DFT results

Q: What does DFT-PBEsol give for a (10-10)-oriented hexagonal ReB2 surface (space group P63/mmc) (5.0 Å slab)?
A: The avg. NN distance r_NN is 1.864 angstrom, the z_max − z_min of the slab's atomic positions is 3.053 angstrom and the smallest interatomic separation is 1.704 angstrom.

Task: estimate the PBE+D3 result for Cd3HgSe4 (space group P3m1).
Answer: calculated largest gap near E_F 0.300 eV and calculated energy separation between the highest filled and lowest empty states 0.300 eV

Task: estimate the DFT-r2SCAN result for the neutral point defect Ga_i in InGaAl4As6 (space group P2) (24 atoms per supercell, pure elements as reference) (remark: doubtful).
Answer: formation enthalpy 3.30 eV

Task: estimate the DFT-PBEsol result for a (110)-oriented WCu surface (space group Cmme) (10.2 Å slab) (remark: doubtful: it includes the strain energy of another functional's geometry).
Answer: γ_surf 2.62 J/m^2

Task: estimate the DFT-PBE result for the point defect Te_Cl in antiperovskite Li3OCl (sublattice concentration 1/8).
Answer: cell spin magnetic moment 0.991 μB and maximum atom-resolved spin moment 0.213 μB

Task: estimate the DFT-PBE result for Hf3Si3N8 (space group R3).
Answer: calculated largest gap near E_F 2.792 eV and calculated energy separation between the highest filled and lowest empty states 2.792 eV

Q: What does PBE+D3(BJ) give for a two-dimensional crystal of YBiTe3 (space group R3m) (layer count 2)?
A: The avg. NN distance r_NN is 3.040 angstrom, the thickness excluding van der Waals radii is 17.71 angstrom and the mean spacing of neighbouring layers is 10.34 angstrom.

Q: What does DFT-PBE give for the point defect Nb_Sn (site 1 of 3) in Sn3GeSi2N8 (space group Pm) (sublattice concentration 1/6)?
A: The lattice parameter along the a axis is 8.386 angstrom, the cell parameter along the b axis is 3.201 angstrom, the length of lattice vector c is 8.414 angstrom, the doped-site bond distance d_avg, averaged over the 4 nearest neighbours is 1.988 angstrom and the volume change per atom is 0.326 %.

Task: estimate the DFT-r2SCAN result for the point defect As_Ge in SrPd2Ge2 (space group I4/mmm) (sublattice concentration 1/10).
Answer: energy of substitution -0.36 eV

Task: estimate the DFT-PBE result for a (11-20)-oriented NbAl surface (space group P-6m2) (7.3 Å slab).
Answer: work function 3.82 eV

Task: estimate the DFT-PBE result for the point defect Br_Se (site 1 of 6) in HfZrSnSe6 (space group P3m1) (sublattice concentration 1/24) (remark: doubtful: it includes the strain energy of another functional's geometry).
Answer: energy of substitution -0.46 eV

Q: What does HSE06@PBE give for a two-dimensional crystal of CdPTe3 (space group R-3) (layer count 2)?
A: The calculated band-gap energy is 1.24 eV.